DFT results

[B3LYP-D4/C-PCM] second intermediate in the aqueous cleavage of the Ge-S bond of Ge(OH)3-SGeH3 (a cluster model of sulfur-passivated germanium) by HF with H3O⁺, 3 further explicit waters, etchant at 1 mol/L, its parts already together, associative path; at this point: adduct: Ge–S distance to the leaving group = 2.596 Å, new Ge–F bond length = 1.815 Å, angle of the new bond relative to the bond to the leaving group = 176 deg
[B3LYP-D4/C-PCM] second transition state in the aqueous cleavage of the Ge-S bond of Ge(OH)3-SGeH3 (a cluster model of sulfur-passivated germanium) by F⁻, 3 further explicit waters, etchant at 1 mol/L, associative path; at this point: Ge-S breaks: Ge–S distance to the leaving group = 3.202 Å, magnitude of the imaginary vibrational frequency = 53 1/cm
[B3LYP-D4/C-PCM] second transition state in the aqueous cleavage of the Ge-S bond of Ge(OH)3-SGeH3 (a cluster model of sulfur-passivated germanium) by HF2⁻, 3 further explicit waters, etchant at 1 mol/L, associative path; at this point: Ge-S breaks: Ge–S distance to the leaving group = 3.206 Å, magnitude of the imaginary vibrational frequency = 66 1/cm
[B3LYP-D4/C-PCM] first transition state in the aqueous cleavage of the Ge-S bond of Ge(OH)3-SGeH3 (a cluster model of sulfur-passivated germanium) by HF2⁻, 3 further explicit waters, etchant at 1 mol/L, associative path; at this point: Ge-F forms: Ge–S distance to the leaving group = 2.224 Å, magnitude of the imaginary vibrational frequency = 90 1/cm, internuclear distance of the nascent Ge–F bond = 2.461 Å, angle between the incoming and leaving groups at the reaction center = 83 deg
[B3LYP-D4/C-PCM] the first transition state in the aqueous cleavage of the Ge-S bond of Ge(OH)3-SGeH3 (a cluster model of sulfur-passivated germanium) by HF, 3 further explicit waters, etchant at 1 mol/L, associative path; at this point: Ge-F forms: Ge–S distance to the leaving group = 2.197 Å, magnitude of the imaginary vibrational frequency = 108 1/cm, internuclear distance of the nascent Ge–F bond = 2.524 Å, angle between the incoming and leaving groups at the reaction center = 80 deg
[B3LYP-D4/C-PCM] the intermediate in the aqueous cleavage of the Ge-S bond of Ge(OH)3-SGeH3 (a cluster model of sulfur-passivated germanium) by HCl, 3 further explicit waters, etchant at 1 mol/L, its parts already together, associative path; at this point: adduct: Ge–S distance to the leaving group = 2.471 Å, new Ge–Cl bond length = 2.330 Å, angle of the new bond relative to the bond to the leaving group = 177 deg
[PBE0-D3(BJ)] gaseous Ge(SH)4: d(Ge-S), centre to ligand = 2.213 Å, q(Ge) of the central atom, IAO = 0.68 e, Q_Bader of the central Ge = 1.50 e